Computed values

Calculations on a neutral As-on-Br antisite (site 1 of 2) in CrAsBr [R3m] (24-atom cell, from the pure elements) with WC (remark: doubtful: it includes the strain energy of another functional's geometry) yield a formation energy of 1.69 eV.

Calculations on the P₂Te₃ (010) surface [Pnma, orthorhombic] (3.8 Å thick film) with HSE06 hybrid DFT yield an ionization energy of 5.51 eV.

With DFT-LDA, we obtain for the ordered In₀.₅Al₀.₅As (11-20) surface [P3m1, trigonal] (6.2 Å thick film) an ionization energy of 5.39 eV.

Calculations on the ordered Sn₀.₅Ge₀.₅O₂ (100) surface [P-42₁m, tetragonal] (4.6 Å thick film) with PBE+D3(BJ) yield an ionization energy of 8.21 eV.

Calculations on the (010) surface of GeSc2Se2Te2 [Imm2] (8.7 Å film) with HSE06 hybrid DFT yield a computed band gap of 1.45 eV.

With WC, we obtain for the AgAl (10-10) surface [P-3m1, trigonal] (10.3 Å thick film) a work function of 4.27 eV.

With DFT (PBEsol), we obtain for the (11-20) surface of hexagonal La2O2S [P-3m1] (10.2 Å film) (remark: doubtful: it includes the strain energy of another functional's geometry) a surface energy of 0.95 J/m².

Calculations on the (100) surface of HfZrN [Pmn21] (6.6 Å film) with DFT (PBE) yield a mean distance to the nearest neighbour of 2.135 Å, a distance between the film's outermost nuclei of 4.762 Å and a shortest distance between two atoms of 2.042 Å.

With DFT (PBEsol), we obtain for Ru [Fm-3m] a lattice constant a of 3.766 Å, a mean distance to the nearest neighbour of 2.663 Å and a mean distance from Ru to its 12 nearest neighbours of 2.663 Å.

Calculations on ordered YbSe₀.₇₅S₀.₂₅ [Pm-3m, cubic] with PET-OMat-S (machine-learned potential) yield a formation energy of -1.69 eV per atom.

With DFT (PBEsol), we obtain for a thin (110)-oriented layer of ZrC (roughly 8 Å in thickness, outermost Zr sites occupied by Nb) a work function of 4.29 eV.

Calculations on the (11-20) surface of MgZnSe2 [P3m1] (8.2 Å film) with DFT (PBEsol) yield an ionization energy of 6.06 eV.